Simulation summary

rev-vdW-DF2 run on CH3CH2OH on CO/Rh(111) at a precoverage of 9.9 CO/nm², 1.01 nm² surface supercell finished: net Bader charge on the adsorbate = 0.16 e, work function change on adsorption = -0.74 eV, highest harmonic wavenumber of the adsorbate = 3478 cm-1
r²SCAN run on low quartz (silica), N_O–C_Si complex, charge -1, C1 symmetry, local vibrational mode: the 3rd highest of 4, in a phonon gap (remark: the structure may be metastable in r2SCAN) finished: share of the mode's kinetic energy (on an O 1.49 Å from the defect's C) = 0.41, share of the mode's kinetic energy (on a nearby Si) = 0.25, share of the mode's kinetic energy (on the defect's C) = 0.10, share of the mode's kinetic energy (on an O 1.46 Å from the defect's C) = 0.05, share of the mode's kinetic energy (on the defect's N) = 0.05, share of the mode's kinetic energy (on an O 1.45 Å from the defect's C) = 0.03